DFT results

## CsHo2Te3 (No. 160)
DFT-r2SCAN results
ratio of the second-smallest to the smallest plasma frequency: 11.2

## KSr2Ca2Pt4Zn2P6 (No. 164)
DFT-r2SCAN results
ratio of the second-smallest to the smallest plasma frequency: 18.8